Within PBEsol on r2SCAN geometries, [001](100) slip in cubic PdCu [Pm-3m, cubic] (remark: not checked against measurements) is found to have a γ<sub>us</sub> (normal relaxation only) of 1385 mJ/m². Within r²SCAN, an O atom (bonded to 1 In and 3 Zn; 3.81 Å from the defect) at interstitial H (charge +1; as a hydroxyl; nearest metals Zn at 2.5 Å, Zn at 2.6 Å, In at 2.6 Å, In at 2.6 Å and Zn at 2.8 Å) in amorphous In-Zn-O with In:Zn = 1:2 (remark: not checked against measurements; a learned potential made the glass; without the cell's charged background, about 0.2 eV higher per unit of positive charge; with the core hole its sign may differ) is found to have an initial-state O 1s binding energy relative to the average for oxygen in the defect-free film of 0.07 eV and an initial-state O 1s core-level shift (CLS) from the same atom's binding energy in the pristine structure of 0.11 eV. Within optB88-vdW//rev-vdW-DF2, cyclo[CCHCH(O)CH<sub>2</sub>CH<sub>2</sub>CH]* + O* → cyclo[CCCH<sub>2</sub>CH<sub>2</sub>CH(O)CH]* + OH* on W(110) (remark: not checked against measurements) is found to have a reaction energy for separately adsorbed reactants and products of 0.41 eV. the gas-phase reaction Ru(allyl)2(cod) → Ru(allyl)(cod) + allyl (cod: 1,5-cyclooctadiene) was studied in PBE0-D3(BJ), where its d<sub>min</sub>(Ru-C) to the leaving ligand in the reactant equals 2.168 Å, its d<sub>max</sub>(Ru-C) to the leaving ligand in the reactant equals 2.249 Å, its total bond order to the leaving ligand (Wiberg-Mayer analysis) equals 1.20, its Q<sub>Bader</sub>(L), L = leaving ligand, reactant geometry equals -0.24 e and its unrelaxed electronic dissociation energy equals 350 kJ mol⁻¹. Within r2SCAN+rVV10, a free-standing (100) film of 8 cation layers cut from tetragonal (P42/nmc) HfO2 (indexed on a 3.6 × 3.6 × 5.2 Å cell, with 3 H2O taken up on each face per 37 Å² cell) (remark: not checked against measurements; it may have no barrier to the lower form; only metastable) is found to have an expansion (+) or contraction (−) of the 1–2 cation layer spacing relative to bulk (numbering starts at the outermost layer, both faces averaged) of -15.8 %, an expansion (+) or contraction (−) of the 2–3 cation layer spacing relative to bulk (numbering starts at the outermost layer, both faces averaged) of 11.1 %, an expansion (+) or contraction (−) of the 3–4 cation layer spacing relative to bulk (numbering starts at the outermost layer, both faces averaged) of -5.7 % and an expansion (+) or contraction (−) of the 4–5 cation layer spacing relative to bulk (numbering starts at the outermost layer, both faces averaged) of 4.9 %. AsH<sub>3</sub> on the bare p(2×2)-reconstructed Si(100) surface with buckled dimers (coverage 0.85 per nm², reacted: split into AsH2 (on Si) and H (on Si), 1 As-H bond opened) was studied in HSE06-D3//r2SCAN+rVV10 (remark: the same calculation in r2SCAN+rVV10 missed its lab check; other products may be lower), where its reactive adsorption energy E<sub>ads</sub> vs. gas-phase adsorbate (more negative = stronger binding) equals -2.27 eV. Within r2SCAN+rVV10, tricarbonyl(trimethylenemethane)ruthenium adsorbed on a full inhibitor layer of trimethoxy(propyl)silane (bound by Si(nPr)(OMe)3 + H* → SiC5H13O2* + CH4O; 2.8 per nm²) on amorphous SiO2 with 4.1 OH per nm² (1.45 nm² cell) (remark: one patch of a glass that a learned potential made; the slab has a lower form) is found to have a d<sub>min</sub>(H_molecule–O_inhibitor) of 2.31 Å, a Δz of the precursor's Ru from the undisturbed layer's top heavy atom, positive above it of 2.4 Å and a net Bader charge of the adsorbed molecule of -0.01 e. Within PBE0-D3(BJ), the gas-phase reaction [GaH2(vinyl)]2 → 2 GaH2(vinyl) (remark: not checked against measurements) is found to have a dissociation enthalpy (T = 298 K) of 95.6 kJ mol⁻¹ and a reaction entropy at 298 K and 1 bar of 179 J/(mol K). the gas-phase reaction AlF3(OH2) → AlF3 + H2O was studied in ωB97M(2)//PBE0-D3(BJ) (remark: this method missed its lab check), where its BDE at 298 K equals 121.2 kJ mol⁻¹. Within HSE06-D3(BJ)//r2SCAN+rVV10, the reaction O-H* + HfCl4 → O-HfCl3* + HCl (first ligand exchange) on GaN(0001), with OH on three in four of the top Ga atoms and H2O on the rest (lateral cell area of 1.05 nm²) (remark: r2SCAN+rVV10 missed its lab check on barriers; other bonds change too; the polar slab has an unscreened field) is found to have a forward reaction barrier from the adsorbed state of 1.25 eV, a transition-state energy relative to the separated reactants of -1.15 eV and a backward barrier from the adsorbed products of 0.75 eV. A surface Ti atom (bonded to 7 Si, and to Ga and C of the adsorbate; level with the adsorbate-free surface's top heavy atom) beside reacted GaMe3 (split into C2H6Ga (on Si and Ti) and CH3 (on Si and Ti)) on bare C54-phase TiSi<sub>2</sub>(001) (adsorbate coverage of 0.64 per nm²) was studied in r2SCAN+rVV10 (remark: the thin slab distorts; the surface is metastable, as it has a lower form; other products may be lower), where its shortest Ti–Si bond equals 2.54 Å, its maximum bond distance r<sub>max</sub>(Ti–Si) equals 2.90 Å, its Ti–Ga bond length to the adsorbate equals 2.74 Å and its Ti–C bond length to the adsorbate equals 2.74 Å. Zr at the Ni position (Zr<sub>Ni</sub>) in cubic AlNi [Pm-3m, cubic] was studied in r2SCAN + defect scattering theory (remark: not checked against measurements), where its specific residual resistivity (dilute limit) equals 19.5 μΩ cm per at.%. Within PBEsol, Nb on Ni's site in MnP-type NiSi [Pnma] (remark: not checked against measurements) is found to have a lowest eigenvalue of the elastic dipole tensor (positive for lattice expansion) of 11.1 eV, a middle principal value of the elastic dipole tensor P<sub>ij</sub> (positive = expands the crystal) of 11.2 eV and a largest principal value of the elastic dipole tensor (positive for lattice expansion) of 16.0 eV. Within transition-state theory on r2SCAN+rVV10, a single Ti adatom on bare AlN(10-10) (remark: this method missed its lab check on barriers; the adatom is metastable, as it's lower once it enters or rearranges the surface; assumes that the spin changes freely along the path) is found to have a per-path rate constant for hopping in the lowest-barrier direction at 25 °C of 0.58 s⁻¹, a per-path rate constant for hopping in the lowest-barrier direction at 100 °C of 260 s⁻¹, a per-path rate constant for hopping in the lowest-barrier direction at 250 °C of 270000 s⁻¹ and a per-path rate constant for hopping in the lowest-barrier direction at 400 °C of 1.3e+07 s⁻¹. the gas-phase reaction Nb(NMe2)5 + NH3 → Nb(NH2)(NMe2)4 + HNMe2 was studied in CCSD(T)//PBE0-D3(BJ) (remark: not checked against measurements), where its reaction enthalpy change, ΔH<sub>rxn</sub> (298 K) equals 2.7 kJ mol⁻¹. a freestanding (011)-oriented monoclinic ZrO<sub>2</sub> (P21/c) thin film with a thickness of 8 cation layers (38 Å² surface cell, 4 H<sub>2</sub>O added to each of the top and bottom faces) was studied in LDA on r2SCAN+rVV10 geometries (remark: the same calculation in r2SCAN+rVV10 missed its lab check), where its surface energy γ (mean of both faces, relative to the crystal and free H2O at 0 K) equals -0.98 J/m2 and its adsorption energy per H<sub>2</sub>O relative to the bare film (negative if favorable) equals -1.583 eV. a pair of neutral Al and Co atoms in vacuum (pair energy minus the sum of the isolated-atom energies, lowest state found) was studied in scalar-relativistic CCSD(T) (remark: not checked against measurements), where its pair interaction energy at an interatomic distance of 0.45 Å equals 951.4 eV, its pair interaction energy at an interatomic distance of 0.5 Å equals 701.1 eV, its pair interaction energy at an interatomic distance of 0.6 Å equals 404.9 eV, its pair interaction energy at an interatomic distance of 0.7 Å equals 246.7 eV, its pair interaction energy at an interatomic distance of 0.8 Å equals 148.7 eV and its pair interaction energy at an interatomic distance of 0.9 Å equals 88.62 eV. Within r²SCAN, polar orthorhombic HfO<sub>2</sub> (space group 29) with cation-site Mg at 3.12% and compensating O vacancies on 1.56% of the O sublattice ((001) thin film under 0% epitaxial strain, equal biaxial, one Hf<sub>31</sub>MgO<sub>63</sub> SQS supercell, single-domain, Cartesian 1 along the longest lattice vector of the polar cell, 3 along +P with fluorite as the zero of polarization) (remark: not checked against measurements) is found to have a stiffness tensor element c<sub>44</sub> of 90 GPa, a stiffness tensor element c<sub>55</sub> of 84 GPa and a stiffness tensor element c<sub>66</sub> of 125 GPa. Within r²SCAN, vacancy-mediated Pt diffusion in hexagonal Ti<sub>5</sub>Si<sub>3</sub> [P6<sub>3</sub>/mcm, hexagonal] (on the Ti sublattice, in a pair with one Ti vacancy) (remark: a lower electronic state may exist) is found to have a Pt magnetic moment in the lowest-energy configuration of 0.01 μ_B, a relaxation volume in the lowest-energy state of -10.7 Å^3, a nearest platinum-silicon separation in the lowest-energy state of 2.51 Å and a nearest platinum-titanium separation in the lowest-energy state of 2.69 Å. t-phase HfO<sub>2</sub> (space group P42/nmc) with 12.5 cation% La and 6.25 cation% W (unstressed, disorder represented by a single Hf<sub>26</sub>La<sub>4</sub>W<sub>2</sub>O<sub>64</sub> quasirandom cell) was studied in PBEsol (remark: the same calculation in r2SCAN+rVV10 missed its lab check; the tetragonal cell is distorted, and is tetragonal only on average), where its ΔE vs. Pca2_1 equals -18.0 meV per formula unit. Within ωB97X-D3(BJ), gaseous NsBu2⁻ (singlet, anion of: di-sec-butylaminyl radical) is found to have a ZPE of 6.699 eV. Within r2SCAN+rVV10, a single Mo adatom on a pseudomorphic monolayer Mo film on Ru(0001) (remark: this method missed its lab check on metal adatoms; the added element's arrangement is assumed) is found to have an adatom binding energy relative to the free atom (negative = bound) of -5.017 eV. Within r2SCAN+rVV10, ZrO<sub>2</sub> (Pca2₁) doped with Ti at 6.25% of the cation sublattice ((111)-oriented film at -3% biaxial strain, single Zr<sub>30</sub>Ti<sub>2</sub>O<sub>64</sub> special quasirandom structure, lowest unconstrained polarization-switching path found for 32 formula units) (remark: not checked against measurements; the path passes a structure below both polar states) is found to have a polarization switching barrier of 12.4 meV per formula unit. a free-standing (101) film of 6 cation layers cut from tetragonal (P42/nmc) Hf0.5Zr0.5O2 (indexed on a 3.6 × 3.6 × 5.2 Å cell, Hf and Zr in alternate planes, bare, doped with 2 N for O and 1 O vacancy per 45 Å² cell, dopants in the second cation layer) was studied in one-shot HSE06 on r2SCAN+rVV10 orbitals and geometries (remark: not checked against measurements; the doped film is only metastable; the k-mesh can miss a band edge), where its ionisation energy at the face closer to the dopants equals 6.57 eV, its ionization energy at the surface far from the dopants equals 7.61 eV, its electron affinity of the surface near the dopants equals 1.63 eV, its electron affinity χ on the far side of the film equals 2.67 eV and its calculated bandgap energy (counting any surface states) equals 4.94 eV.